Calculated properties

formula & symmetry & system & theory & remark & result \\
\hline
Na$_{2}$InBO$_{4}$ & I-4 & - & HSE06 hybrid DFT & - & lowest zone-centre optic mode frequency (negative when imaginary) 128.8 cm-1 \\
Ca2Cu6P5 & I4/mmm & - & DFT (PBEsol) & - & density of states within about 0.4 eV of the Fermi energy 0.205 states/eV per atom \\
Sr$_{2}$FeAsO$_{6}$ & I4/m & NM calculation & DFT (PBEsol) & - & relative energy vs. the run started from ferromagnetic order 1161 meV per Fe atom \\
Zr$_{2}$AuZn$_{3}$ & R-3m & - & DFT (PBEsol) & - & density of states within about 0.2 eV of the Fermi energy 1.262 states/eV per atom \\
Nb$_{6}$Al$_{2}$C & Immm & fixed V$_{6}$Al$_{2}$C cell & DFT (PBEsol) & - & density of states within about 0.2 eV of the Fermi energy 0.581 states/eV per atom \\
Ni$_{5}$GaP & P4/mmm & +1% (100) biaxial strain & r2SCAN meta-GGA & - & cell volume per atom 11.4 Å³/atom \\
YGe$_{3}$ & Cmcm & - & r2SCAN meta-GGA & - & bulk modulus B$_{0}$ 81 GPa \\
Fe$_{6}$InSn & P4/mmm & - & DFT (PBEsol) & - & formation enthalpy 0.11 eV atom⁻¹ \\
Sc$_{6}$FeAg$_{2}$ & Amm2 & - & r2SCAN-L & - & formation enthalpy -0.08 eV atom⁻¹ \\
Mn$_{4}$Al & I4/m & - & PET-OMat-S (machine-learned potential) & - & C$_{44}$ 138.5 GPa; ν$_{H}$ 0.283; polycrystalline longitudinal sound velocity 6.614 km/s; S-wave velocity of the polycrystalline material 3.636 km/s; elastic Debye temperature θ$_{D}$ 538.2 K \\
MgZn$_{3}$Se$_{4}$ & P-43m & - & WC & - & formation enthalpy -0.80 eV atom⁻¹ \\
PbCr$_{2}$O$_{5}$ & P2$_{1}$/m & - & r2SCAN meta-GGA & not the ground state & lowest zone-centre optic mode frequency (negative when imaginary) 35.52 cm-1 \\
Fe4Ir2GaSn & P-4m2 & on the lattice of Fe4Ir2GaGe & DFT (PBEsol) & - & bulk modulus B$_{0}$ 285 GPa \\
WNi$_{7}$ & Fm-3m & uniaxial strain ε = +2.4% along [111] & HSE06 hybrid DFT & - & density of states within about 0.2 eV of the Fermi energy 0.300 states/eV per atom; electron spin polarization in an energy window around E$_{F}$ -51.24 % \\
CsNa$_{2}$TaSe$_{4}$ & I-42m & fixed CsNa$_{2}$VSe$_{4}$ cell & HSE06 hybrid DFT & - & calculated direct band gap 2.938 eV \\
Sc5Ga3N8 & Cmm2 & - & HSE06 hybrid DFT & - & calculated direct band gap 2.213 eV; ΔE relative to the P2/m configuration -1.546 meV atom⁻¹ \\